| compound | space group | theory | result |
|---|---|---|---|
| Ba3CrNp2O9 | P-3m1 | DFT-r2SCAN | effective density of states in the valence band at 300 K 1.7e+20 per cm³; ΔE to next VB (same spin) 0.04 eV; separation of the valence-band edges of the two spin channels 0.76 eV |
| C13H20Br2N4Ni | P-1 | r2SCAN+rVV10 | effective density of states in the valence band at 300 K 3e+20 per cm³; ΔE to next VB (same spin) 0.01 eV; separation of the valence-band edges of the two spin channels 0.34 eV |
| Cd2CoNpO6 | P21/c | r2SCAN+U | effective density of states in the valence band at 300 K 5.2e+19 per cm³; ΔE to next VB (same spin) 0.22 eV; separation of the valence-band edges of the two spin channels 0.20 eV |
| Ba2CdPuS5 | Cmc21 | r2SCAN+rVV10 | effective density of states in the valence band at 300 K 8.6e+19 per cm³; ΔE to next VB (same spin) 0.00 eV; separation of the valence-band edges of the two spin channels 0.25 eV |
| Na2CrVSe4 | P2/m | DFT-r2SCAN | effective density of states in the valence band at 300 K 1.9e+20 per cm³; ΔE to next VB (same spin) 0.03 eV; separation of the valence-band edges of the two spin channels 0.19 eV |
| C16H12CoN8 | P-1 | r2SCAN+rVV10 | effective density of states in the valence band at 300 K 3.4e+20 per cm³; ΔE to next VB (same spin) 0.09 eV |
| W2MoSe2S4 | P-6m2 | r2SCAN+rVV10 | effective density of states in the valence band at 300 K 1.8e+19 per cm³; E(VB) − E(VB−1) 0.05 eV |
| CaNbF6 | C2 | DFT-r2SCAN | effective density of states in the valence band at 300 K 8.9e+20 per cm³ |
| RaIrF6 | R-3m | DFT-r2SCAN | effective density of states in the valence band at 300 K 6.2e+20 per cm³; ΔE to next VB (same spin) 0.00 eV; separation of the valence-band edges of the two spin channels 0.26 eV |
| VP4O12 | P21 | r2SCAN+U | effective density of states in the valence band at 300 K 2.9e+20 per cm³; ΔE to next VB (same spin) 0.00 eV; separation of the valence-band edges of the two spin channels 0.70 eV |
| BaSr3Co4O12 | P1 | r2SCAN+U | effective density of states in the valence band at 300 K 1.3e+20 per cm³; ΔE to next VB (same spin) 0.11 eV; separation of the valence-band edges of the two spin channels 0.10 eV |
| C13H11Cl2CuN3OS | P-1 | r2SCAN+rVV10 | effective density of states in the valence band at 300 K 2.3e+20 per cm³; ΔE to next VB (same spin) 0.10 eV; separation of the valence-band edges of the two spin channels 0.13 eV |
| RbLiUBr6 | P-31c | r2SCAN+U | effective density of states in the valence band at 300 K 1e+21 per cm³; ΔE to next VB (same spin) 0.00 eV; separation of the valence-band edges of the two spin channels 0.84 eV |
| K3V5S10 | P1 | DFT-r2SCAN | effective density of states in the valence band at 300 K 2.8e+20 per cm³; ΔE to next VB (same spin) 0.03 eV; separation of the valence-band edges of the two spin channels 0.39 eV |
| RbCuAuCl6 | P1 | r2SCAN+rVV10 | effective density of states in the valence band at 300 K 7.8e+20 per cm³; ΔE to next VB (same spin) 0.27 eV; separation of the valence-band edges of the two spin channels 0.17 eV |
| Zn3FeCr8Se16 | R3m | DFT-r2SCAN | effective density of states in the valence band at 300 K 8.4e+19 per cm³; ΔE to next VB (same spin) 0.48 eV; separation of the valence-band edges of the two spin channels 0.41 eV |
| K2NaRuCl6 | C2/m | r2SCAN+rVV10 | effective density of states in the valence band at 300 K 9.4e+19 per cm³; ΔE to next VB (same spin) 0.13 eV; separation of the valence-band edges of the two spin channels 0.34 eV |
| Mn5Si3O12 | I41/a | r2SCAN+U | effective density of states in the valence band at 300 K 3.8e+20 per cm³; ΔE to next VB (same spin) 0.00 eV; separation of the valence-band edges of the two spin channels 1.61 eV |
| NdGdS3 | Cmcm | DFT-r2SCAN | effective density of states in the valence band at 300 K 9.8e+18 per cm³; ΔE to next VB (same spin) 0.31 eV; separation of the valence-band edges of the two spin channels 0.21 eV |
| Sr2CoNpO6 | P21/c | r2SCAN+U | effective density of states in the valence band at 300 K 6.2e+20 per cm³; ΔE to next VB (same spin) 0.00 eV; separation of the valence-band edges of the two spin channels 0.05 eV |
| K3ScCr2S6 | C2/m | DFT-r2SCAN | effective density of states in the valence band at 300 K 3e+20 per cm³; ΔE to next VB (same spin) 0.00 eV; separation of the valence-band edges of the two spin channels 0.12 eV |
| CrTi5(PO4)6 | P1 | r2SCAN+U | effective density of states in the valence band at 300 K 3e+20 per cm³; ΔE to next VB (same spin) 0.30 eV; separation of the valence-band edges of the two spin channels 1.96 eV |
| GdI3·9H2O | Pmmn | r2SCAN+rVV10 | effective density of states in the valence band at 300 K 5.1e+20 per cm³; ΔE to next VB (same spin) 0.00 eV; separation of the valence-band edges of the two spin channels 0.00 eV |
| VSb3(PO4)4 | Pm | r2SCAN+U | effective density of states in the valence band at 300 K 1.2e+20 per cm³; ΔE to next VB (same spin) 0.16 eV; separation of the valence-band edges of the two spin channels 0.01 eV |